Computed values

dissociative (e,2e) ionization of gas-phase ZrCl4(NH3) to NH3⁺ and neutral ZrCl4; B2GP-PLYP-D3(BJ)//ωB97X-D3(BJ) (remark: not checked against measurements); 0 K thermochemical threshold energy: 11.01 eV
gas-phase EI fragmentation MoH2F4 + e⁻ → [MoH2F3]⁺ (rearrangement ion) + F + 2e⁻; B2GP-PLYP-D3(BJ)//ωB97X-D3(BJ) (remark: not checked against measurements); 0 K thermochemical threshold energy: 12.40 eV
electron-attachment-induced OH loss from gas-phase GeCl(OH)3 giving GeCl(OH)2⁻; CCSD(T)//ωB97X-D3(BJ) (remark: not checked against measurements); 0 K thermochemical threshold energy: 1.39 eV
gas-phase dissociative electron attachment e⁻ + Fe(CO)3(OH2) → Fe(CO)2(OH2)⁻ (as loosely held pieces) + CO; r2SCAN-D4//ωB97X-D3(BJ) (remark: not checked against measurements; a ground state's spin is unsure); 0 K thermochemical threshold energy: 1.41 eV
gas-phase dissociative electron attachment e⁻ + SiH3(hmds) → SiH2(hmds)⁻ + H, hmds: bis(trimethylsilyl)amido; PBE0-D3(BJ)//ωB97X-D3(BJ) (remark: not checked against measurements); 0 K thermochemical threshold energy: 2.34 eV
the gas-phase ion-pair formation e⁻ + CH2FCF2 → CF2⁻ + CH2F⁺ + e⁻, parent molecule: 1,1,2-trifluoroethyl radical; CCSD(T)//ωB97X-D3(BJ) (remark: not checked against measurements); 0 K thermochemical threshold energy: 11.19 eV
the gas-phase dissociative electron attachment e⁻ + n-C3F7I → n-C3F7⁻ + I, parent molecule: heptafluoro-1-iodopropane; ωB97M-V//ωB97X-D3(BJ) (remark: not checked against measurements); 0 K thermochemical threshold energy: 0.11 eV
GaH(NiPr2)⁻ formation by electron attachment to gas-phase GaH2(NiPr2) with loss of a neutral hydrogen atom; B2GP-PLYP-D3(BJ)//ωB97X-D3(BJ) (remark: not checked against measurements); 0 K thermochemical threshold energy: 2.10 eV
electron-attachment-induced OAc loss from gas-phase In(OAc)2 giving In(OAc)⁻; PBE0-D3(BJ)//ωB97X-D3(BJ) (remark: not checked against measurements); 0 K thermochemical threshold energy: 1.70 eV
dissociative (e,2e) reaction of gas-phase TeO3 leading to neutral TeO2 and the O⁺ ion; ωB97M-V//ωB97X-D3(BJ) (remark: not checked against measurements); 0 K thermochemical threshold energy: 15.48 eV
dissociative (e,2e) reaction of gas-phase CHF2CF2CH2F leading to neutral CHF2CFCH2F and the F⁺ ion, parent molecule: 1,1,2,2,3-pentafluoropropane; ωB97M-V//ωB97X-D3(BJ); 0 K thermochemical threshold energy: 22.47 eV
gas-phase electron–ZrHCl collision process yielding the ZrH⁺ fragment ion, a neutral Cl atom and 2 free electrons; r2SCAN-D4//ωB97X-D3(BJ) (remark: not checked against measurements); 0 K thermochemical threshold energy: 11.97 eV